First-principles data

crystal, symmetry, system, functional, remark, result
BiNbO4, I41/a, n-type conduction, HSE06 with spin–orbit coupling, -, thermopower S with 1e+18 carriers/cm³ at 600 K -814 μV/K; thermopower S with 1e+19 carriers/cm³ at 600 K -616 μV/K; thermopower S with 1e+20 carriers/cm³ at 600 K -418 μV/K; thermopower S with 1e+21 carriers/cm³ at 600 K -218 μV/K
Na2OsO4, P-62m, valence-band holes, HSE06 with spin–orbit coupling, -, thermopower S with 1e+18 carriers/cm³ at 600 K 788 μV/K; thermopower S with 1e+19 carriers/cm³ at 600 K 589 μV/K; thermopower S with 1e+20 carriers/cm³ at 600 K 392 μV/K; thermopower S with 1e+21 carriers/cm³ at 600 K 198 μV/K
SrZnHf2N4, Cmcm, n-type conduction, HSE06 with spin–orbit coupling, -, thermopower S with 1e+18 carriers/cm³ at 600 K -520 μV/K; thermopower S with 1e+19 carriers/cm³ at 600 K -324 μV/K; thermopower S with 1e+20 carriers/cm³ at 600 K -144 μV/K
SrTiGeO5, P21/c, valence-band holes, r2SCAN with spin–orbit coupling, -, thermopower S with 1e+18 carriers/cm³ at 600 K 804 μV/K; thermopower S with 1e+19 carriers/cm³ at 600 K 606 μV/K; thermopower S with 1e+20 carriers/cm³ at 600 K 408 μV/K; thermopower S with 1e+21 carriers/cm³ at 600 K 212 μV/K
ZnC4N2H4I2, P21/m, electrons, HSE06 with spin–orbit coupling, -, thermopower S with 1e+18 carriers/cm³ at 600 K -730 μV/K; thermopower S with 1e+19 carriers/cm³ at 600 K -531 μV/K; thermopower S with 1e+20 carriers/cm³ at 600 K -333 μV/K; thermopower S with 1e+21 carriers/cm³ at 600 K -134 μV/K
Ba2CaSnTe4, P2/m, electrons, r2SCAN with spin–orbit coupling, -, thermopower S with 1e+18 carriers/cm³ at 600 K -591 μV/K; thermopower S with 1e+19 carriers/cm³ at 600 K -394 μV/K; thermopower S with 1e+20 carriers/cm³ at 600 K -205 μV/K; thermopower S with 1e+21 carriers/cm³ at 600 K -71 μV/K
Ga2Se2S, Cc, valence-band holes, r2SCAN with spin–orbit coupling, -, thermopower S with 1e+18 carriers/cm³ at 600 K 686 μV/K; thermopower S with 1e+19 carriers/cm³ at 600 K 488 μV/K; thermopower S with 1e+20 carriers/cm³ at 600 K 293 μV/K; thermopower S with 1e+21 carriers/cm³ at 600 K 121 μV/K
YAgZnF6, P-31c, valence-band holes, r2SCAN with spin–orbit coupling, "The holes are so heavy that they may hop rather than move in bands, which the calculation assumes", thermopower S with 1e+18 carriers/cm³ at 600 K 853 μV/K; thermopower S with 1e+19 carriers/cm³ at 600 K 654 μV/K; thermopower S with 1e+20 carriers/cm³ at 600 K 456 μV/K; thermopower S with 1e+21 carriers/cm³ at 600 K 256 μV/K